Calculated properties

formula  symmetry  case  observed  method  remark  electron affinity [eV]
BaSrHgAs₂ (barium strontium mercury arsenide)  P3m1, No. 156  (11-20) slab, t_film = 6.9 Å  -  GGA-PBE  -  2.90
Sn2S3Se  Cm  sheet, 4 layers  -  PBE+D3(BJ)  doubtful: the cell may not be fully relaxed  5.12
rock-salt ScN(110)  -  t_film = 6.4 Å  -  GGA-PBE  -  2.52
TiHf₂S₆ (titanium hafnium sulfide)  -  2D form  -  LDA  -  5.80
InSb (indium antimonide)  -  slab model of the (110) surface, roughly 11 Å in thickness, outermost Sb sites occupied by Bi  -  r²SCAN  -  3.60
Cd₂In₂O₅ (cadmium indium oxide)  P-3m1, No. 164  2D form, thickness of 2 layers  -  PBE+D3(BJ)  -  6.96
ZrTiO₄ (zirconium titanium oxide)  Pc, No. 7  (010) slab, t_film = 14.9 Å  -  GGA-PBEsol  -  4.17
Ga₃PAs₂(100)  I-4m2, No. 119  t_film = 7.9 Å  -  PBEsol+D3  -  4.13
In2Al3GaSe4S2  -  sheet  -  HSE06@PBE  doubtful  3.64
CdInAlO₄ (cadmium indium aluminum oxide)  R3m, No. 160  (11-20) slab, t_film = 8.3 Å  -  GGA-PBEsol  -  4.71
ZnTe (zinc telluride)  -  (110) slab, t_film = 10.7 Å  ZnTe (F-43m): electron affinity 3.5 eV (approximate value)  GGA-PBEsol  -  3.43
β-CuGaO₂(100)  -  t_film = 5.3 Å  -  BLYP  -  4.06
AlGaN2  R-3m  (10-10) surface, 3.4 Å film  -  GGA-PBEsol  -  4.95
Ga₂AlP₃ (gallium aluminum phosphide)  Imm2, No. 44  (100) slab, t_film = 5.8 Å  -  GGA-PBE  -  5.00
M'-LuTaO4  P2/c  (010) surface, 10.8 Å film  -  GGA-PBE  -  3.41
wurtzite AlSb(11-20)  -  t_film = 4.4 Å  AlSb (zincblende, F-43m): electron affinity 3.6 eV (300 K)  HSE06@PBE  -  3.52